{"compound": "conversion of Si3H8* + Cl* into SiH3SiH2SiH2* + HCl* on the Si-terminated IrSi(011) slab (bulk cell with b < a < c)", "method": "harmonic transition-state theory on rev-vdW-DF2", "remark": "this method missed its lab check on barriers; an adsorbate has partly split; only an estimate, as no saddle converged; further bonds break past the saddle", "300 °C reverse rate constant per site at unit coverages, log10(k/s⁻¹)": 4.1}
{"compound": "HF/AcOH-induced Si–O scission in Si(OSiH3)2(OH)-OSiH3 (a cluster mimicking SiO2) in aqueous medium", "system": "reactants plus 3 explicit H2O, preformed etchant complex conc. 1 M, associative mechanism", "method": "r2SCAN-D4/SMD//B3LYP-D4", "remark": "this method missed its lab check; in ωB97M-V/SMD it lies below a neighboring minimum, so is no barrier from that side", "ΔG of TS2 vs. separated reactants (H transfer, 25 °C) [kJ/mol]": 36.6, "relative Gibbs energy of TS3 (Si-O scission, 25 °C, separated reactants = 0) [kJ/mol]": 41.6}
{"compound": "RuAl", "space_group": "Pm-3m", "system": "0.2 at.% excess Ru", "method": "r2SCAN + dilute-defect thermodynamics", "remark": "this method missed its lab check on diffusion in compounds; a lower path may exist; uses lower magnetic states in which it wasn't relaxed", "effective diffusion activation energy at 300 °C, divacancy mechanism, including formation and migration terms [eV]": 6.14, "total effective activation energy Q for diffusion by Al_i at 300 °C, sum of interstitial formation and migration terms [eV]": 6.21}
{"compound": "a-Al2O3 with an OH site density of 7.2 sites/nm²", "system": "full inhibitor layer of butyl(dimethylamino)dimethylsilane (bound by SiMe2(nBu)(NMe2) + H* → SiC6H15* + C2H7N), 1.11 nm² periodic slab, molecular surface concentration 2.7 nm⁻²", "method": "r2SCAN+rVV10", "remark": "this method missed its lab check on layers' densities and losses; one patch of a glass that a learned potential made; the slab has a lower form", "average ΔE of reaction per molecule [eV]": -1.20, "ΔE for re-adding the most weakly bound molecule to the layer [eV]": -1.18}
{"compound": "[CoF3(OH)]2− in water", "system": "tetrahedral, quartet", "method": "B3LYP-D4/C-PCM with no outer waters", "length of the O–H bond to the most positive H atom [Å]": 0.968, "zero-point vibrational energy (ZPVE) [kJ/mol]": 41.0, "CN of Co": 4}
{"compound": "pair of neutral P and Zn atoms in vacuum", "system": "lowest electronic state found, interaction energy divided by the bare nuclear Coulomb repulsion", "method": "scalar-relativistic r2SCAN", "remark": "not checked against measurements", "interatomic screening function at 0.2 Å separation": 0.264, "interatomic screening function at 0.25 Å separation": 0.207, "interatomic screening function at 0.3 Å separation": 0.162, "interatomic screening function at 0.35 Å separation": 0.127, "interatomic screening function at 0.4 Å separation": 0.101, "interatomic screening function at 0.45 Å separation": 0.0818}
{"compound": "amorphous In-Ga oxide (In:Ga = 2:1)", "system": "Ga atom (bonded to 5 O; to 6 O without the defect; 2.30 Å from the defect) at an O vacancy (charge 0; the missing O was bonded to 1 In and 2 Ga; nearest metals Ga at 2.0 Å, In at 2.1 Å, Ga at 2.3 Å, In at 2.4 Å and In at 3.2 Å)", "method": "LAK on r2SCAN geometries", "remark": "such values missed their lab check; a learned potential made the glass", "⁷¹Ga QCC (C_Q) [MHz]": -23.0}
{"compound": "[Ag(NH2OH)(H2O)3]⁺(aq)", "system": "roughly seesaw, singlet, ligand bound by 1 amine N, protonated at O on N; ligand, in any protonation state: hydroxylamine", "method": "ωB97M-V/SMD//B3LYP-D4 with no outer waters", "IAO net charge q(Ag) [e]": 0.73, "total IAO charge on coordinated NH2OH [e]": 0.06, "average H2O ligand charge (IAO) [e]": 0.07, "partial charge on the most positive H atom from intrinsic atomic orbital analysis [e]": 0.430}
{"compound": "[Ga(H2O)6]^3+ + C2H3N4^- <=> [Ga(C2H4N4)(OH)(H2O)4]^2+ + H2O (aqueous)", "system": "ligand, in any protonation state: 3-amino-1,2,4-triazole", "method": "ωB97M-V/SMD//B3LYP-D4 with no outer waters", "remark": "this method missed its lab check; the method's mean absolute error on like measurements is 8.1 log units", "decadic logarithm of the complexation constant at 25 °C": 24.0, "standard molar Gibbs energy of reaction at 25 °C [kJ/mol]": -137.3}
{"compound": "MoSi2", "space_group": "No. 139", "system": "C11b-type, [110] tensile loading, transverse and shear stresses relaxed", "method": "r²SCAN", "remark": "past the first instability in r2SCAN", "true stress at 12.5% tensile strain [GPa]": 34.8, "true stress at 15% tensile strain [GPa]": 37.6, "true stress at 17.5% tensile strain [GPa]": 39.4, "true stress at 20% tensile strain [GPa]": 40.3, "true stress at 22.5% tensile strain [GPa]": 40.4, "true stress at 25% tensile strain [GPa]": 39.8}
{"compound": "reaction ZrCl4(NH3)(g) → ZrCl3(NH3)(g) + Cl(g)", "method": "PBE0-D3(BJ)//ωB97X-D3(BJ)", "remark": "not checked against measurements", "0 K bond dissociation energy [eV]": 4.73}
{"compound": "AlSb", "space_group": "F-43m", "system": "interstitial Ru", "method": "r2SCAN+rVV10 with HSE06 band edges", "remark": "a lower state may be missing; spin-orbit coupling matters here, and is left out; less sure for a partly filled d or f shell; a charge may not be stable", "trap level Et − Ev (+/2+) [eV]": 0.09, "trap depth Ec − Et (+/2+) [eV]": 1.67, "trap level Et − Ev (2−/0) [eV]": 1.50, "trap depth Ec − Et (2−/0) [eV]": 0.25}